Calculated properties

Task: estimate the transition-state theory with Eckart tunneling on ωB97M-V//ωB97X-D3(BJ) result for the gas-phase oxidative addition Mo(CH2CHCH2)Cp(CO) + CH4 → MoH(CH2CHCH2)(CH3)Cp(CO) (remark: this method missed its lab check on rates; may be far slower at low pressure).
Answer: decadic logarithm of the fraction of reactive collisions in the infinite-pressure limit at 100 °C -10.6, decadic logarithm of the fraction of reactive collisions in the infinite-pressure limit at 200 °C -9.3, decadic logarithm of the fraction of reactive collisions in the infinite-pressure limit at 300 °C -8.4 and decadic logarithm of the fraction of reactive collisions in the infinite-pressure limit at 400 °C -7.8

Q: What does transition-state theory with Eckart tunneling on ωB97M-V//ωB97X-D3(BJ) give for the gas-phase protolysis Rh(EtCp)(CO)2 + HCOOH → Rh(HCOO)(CO)2 + EtCpH (EtCpH: 1-ethylcyclopentadiene) (remark: this method missed its lab check on rates; part of the path wasn't followed, so the barrier may be higher)?
A: The decadic logarithm of the fraction of reactive collisions in the infinite-pressure limit at 100 °C is -18.8, the decadic logarithm of the fraction of reactive collisions in the infinite-pressure limit at 200 °C is -16.2, the decadic logarithm of the fraction of reactive collisions in the infinite-pressure limit at 300 °C is -14.4 and the decadic logarithm of the fraction of reactive collisions in the infinite-pressure limit at 400 °C is -13.1.

Q: What does transition-state theory with Eckart tunneling on ωB97M-V//ωB97X-D3(BJ) give for the gas-phase ligand exchange Rh(C2H4)2(acac) + AlCl3 → Rh(C2H4)2Cl + Al(acac)Cl2 (acac: acetylacetonate) (remark: not checked against measurements; overstated, as the saddle lies below the reactants; another path may be far faster)?
A: The decadic logarithm of the fraction of reactive collisions in the infinite-pressure limit at 100 °C is -1.0, the decadic logarithm of the fraction of reactive collisions in the infinite-pressure limit at 200 °C is -2.0, the decadic logarithm of the fraction of reactive collisions in the infinite-pressure limit at 300 °C is -2.7 and the decadic logarithm of the fraction of reactive collisions in the infinite-pressure limit at 400 °C is -3.1.

Q: What does transition-state theory with Eckart tunneling on ωB97M-V//ωB97X-D3(BJ) give for the ligand-exchange reaction SiHCl3 + Si(CH3)3[N(CH3)2] → SiCl3N(CH3)2 + SiH(CH3)3 in the gas phase (remark: not checked against measurements)?
A: The decadic logarithm of the fraction of reactive collisions in the infinite-pressure limit at 100 °C is -21.6, the decadic logarithm of the fraction of reactive collisions in the infinite-pressure limit at 200 °C is -18.6, the decadic logarithm of the fraction of reactive collisions in the infinite-pressure limit at 300 °C is -16.6 and the decadic logarithm of the fraction of reactive collisions in the infinite-pressure limit at 400 °C is -15.2.

Q: What does transition-state theory with Eckart tunneling on ωB97M-V//ωB97X-D3(BJ) give for the gas-phase protolysis Mo((CH3)3CN)2Cl2 + HI → Mo((CH3)3CN)2ClI + HCl (remark: this method missed its lab check on rates)?
A: The decadic logarithm of the fraction of reactive collisions in the infinite-pressure limit at 100 °C is -9.2, the decadic logarithm of the fraction of reactive collisions in the infinite-pressure limit at 200 °C is -8.1, the decadic logarithm of the fraction of reactive collisions in the infinite-pressure limit at 300 °C is -7.4 and the decadic logarithm of the fraction of reactive collisions in the infinite-pressure limit at 400 °C is -6.9.

Q: What does transition-state theory with Eckart tunneling on ωB97M-V//ωB97X-D3(BJ) give for the gas-phase oxidative addition MoCp2 + GeH4 → MoH(GeH3)Cp2 (remark: this method missed its lab check on rates; spin-contaminated; needs a change of spin, so may be far slower; another path, which needs no crossing of spins, may set the rate; may be far slower at low pressure)?
A: The log10 per-collision reaction probability (singlet PES, HPL, 100 °C) is -8.2, the log10 per-collision reaction probability (singlet PES, HPL, 200 °C) is -7.2, the log10 per-collision reaction probability (singlet PES, HPL, 300 °C) is -6.5 and the log10 per-collision reaction probability (singlet PES, HPL, 400 °C) is -6.0.

Task: estimate the transition-state theory with Eckart tunneling on ωB97M-V//ωB97X-D3(BJ) result for the gas-phase protolysis SiH2(OCH3)2 + H2 → SiH3OCH3 + CH3OH (remark: this method missed its lab check on rates).
Answer: decadic logarithm of the fraction of reactive collisions in the infinite-pressure limit at 100 °C -33.4, decadic logarithm of the fraction of reactive collisions in the infinite-pressure limit at 200 °C -27.1, decadic logarithm of the fraction of reactive collisions in the infinite-pressure limit at 300 °C -23.0 and decadic logarithm of the fraction of reactive collisions in the infinite-pressure limit at 400 °C -20.0

Task: estimate the transition-state theory with Eckart tunneling on ωB97M-V//ωB97X-D3(BJ) result for the gas-phase reaction of Cp2WH2 with SiCl4 to give Cp2W(H)Cl and SiHCl3 (remark: not checked against measurements).
Answer: decadic logarithm of the fraction of reactive collisions in the infinite-pressure limit at 100 °C -26.2, decadic logarithm of the fraction of reactive collisions in the infinite-pressure limit at 200 °C -21.9, decadic logarithm of the fraction of reactive collisions in the infinite-pressure limit at 300 °C -19.1 and decadic logarithm of the fraction of reactive collisions in the infinite-pressure limit at 400 °C -17.1

Task: estimate the transition-state theory with Eckart tunneling on ωB97M-V//ωB97X-D3(BJ) result for the gas-phase oxidative addition Ir(Me-amd)(CO)2 + Si2H6 → Ir(Me-amd)(SiH3)2(CO)2 (Me-amd: N,N'-dimethylacetamidinate) (remark: this method missed its lab check on rates; may be far slower at low pressure).
Answer: decadic logarithm of the fraction of reactive collisions in the infinite-pressure limit at 100 °C -11.6, decadic logarithm of the fraction of reactive collisions in the infinite-pressure limit at 200 °C -10.4, decadic logarithm of the fraction of reactive collisions in the infinite-pressure limit at 300 °C -9.6 and decadic logarithm of the fraction of reactive collisions in the infinite-pressure limit at 400 °C -9.0

Task: estimate the transition-state theory with Eckart tunneling on ωB97M-V//ωB97X-D3(BJ) result for the gas-phase protolysis Ru(C2H5)Cp(CO)2 + CH3CH2OH → Ru(CH3CH2O)(C2H5)(CO)2 + CpH (remark: this method missed its lab check on rates).
Answer: decadic logarithm of the fraction of reactive collisions in the infinite-pressure limit at 100 °C -24.8, decadic logarithm of the fraction of reactive collisions in the infinite-pressure limit at 200 °C -20.8, decadic logarithm of the fraction of reactive collisions in the infinite-pressure limit at 300 °C -18.2 and decadic logarithm of the fraction of reactive collisions in the infinite-pressure limit at 400 °C -16.4

Task: estimate the transition-state theory with Eckart tunneling on ωB97M-V//ωB97X-D3(BJ) result for the gas-phase silylation WH2Cp2 + Si2Cl6 → WH(SiCl3)Cp2 + SiHCl3 (remark: not checked against measurements; part of the path wasn't followed, so the barrier may be higher).
Answer: decadic logarithm of the fraction of reactive collisions in the infinite-pressure limit at 100 °C -17.3, decadic logarithm of the fraction of reactive collisions in the infinite-pressure limit at 200 °C -15.0, decadic logarithm of the fraction of reactive collisions in the infinite-pressure limit at 300 °C -13.5 and decadic logarithm of the fraction of reactive collisions in the infinite-pressure limit at 400 °C -12.5

Task: estimate the transition-state theory with Eckart tunneling on ωB97M-V//ωB97X-D3(BJ) result for the gas-phase reaction Hf(MeCp)2(CH3)2 + SiH(NH2)3 → HfH(MeCp)(CH3)2 + Si(NH2)3(cyclo[C(CH3)CHCHCHCH]) (second reactant: a molecular model of a hydride on nitride; surface modeled: silicon nitride) (remark: not checked against measurements; another of the model's groups binds in the highest saddle, which may lie too low).
Answer: decadic logarithm of the fraction of reactive collisions in the infinite-pressure limit at 100 °C -30.9, decadic logarithm of the fraction of reactive collisions in the infinite-pressure limit at 200 °C -26.0, decadic logarithm of the fraction of reactive collisions in the infinite-pressure limit at 300 °C -22.8 and decadic logarithm of the fraction of reactive collisions in the infinite-pressure limit at 400 °C -20.6